Formula; Symmetry; System; Theory; Formation energy [eV/atom]; expt.
Hg3BiSe4Br; P6_3mc, #186; -; r²SCAN+D4; -0.4; -
AgZr3Sc2Sb3; P6_3/mcm, #193; -; DFT-PBE; -0.6; -
PbBaP2S6; Pc, #7; -; r²SCAN+rVV10; -1.0; -
Ta5OsB4; P4/m; no spin; DFT-PBE; -0.6; -
Li2SiS3; Cmc21; -; DFT (r2SCAN); -1.2; -
YbSO4; Cmcm; -; r²SCAN+rVV10; -2.4; -
Cr3AlLi4O8; P2/m, #10; -; r²SCAN+U; -2.6; -
delafossite-type CuNdO2; -; -; DFT (r2SCAN); -2.5; -
RbZn2(BO3)Br2; R32; -; DFT (r2SCAN); -1.9; -
Fe2LiF6; P4_2/mnm, #136; -; r²SCAN+rVV10; -2.7; -
NiI2; P-3m1, #164; -; r²SCAN+rVV10; -0.3; NiI2 (R-3m): formation enthalpy -96.65 kJ/mol (298 K)
Mn2CaBaO6; P-62c, #190; -; DFT (r2SCAN); -2.6; -
PdGeSe; Pca2_1, #29; -; DFT (r2SCAN); -0.4; -
TaSr3NaO6; R-3c, #167; -; r²SCANh; -3.1; -
TlS; C2, #5; -; DFT (r2SCAN); -0.3; TlS (I4/mcm): formation enthalpy -52.72 kJ/mol (298 K)
chalcopyrite AlCuSe2; I-42d, #122; -; HSEsol; -0.8; -
Be4Zr3As; R-3m, #166; -; r²SCAN+rVV10; -0.5; -
Pb(OH)2; P31m; -; r²SCAN+rVV10; -1.1; Pb(OH)2 (orthorhombic): formation enthalpy -514.6 kJ/mol (298 K)
RuOCl2; Immm, #71; -; DFT-PBE; -0.8; -
VLi8O6; R-3, #148; -; DFT (r2SCAN); -2.2; -
VTl3O4; Imm2, #44; -; DFT-PBEsol; -1.5; -
Al8Mo3; C2/m, #12; -; DFT (r2SCAN); -0.4; -
CdNi4Mn7F24; P312; -; r²SCAN+U; -2.7; -
BeNaP; P6_3/mmc, #194; -; hybrid DFT (HSE06); -0.5; -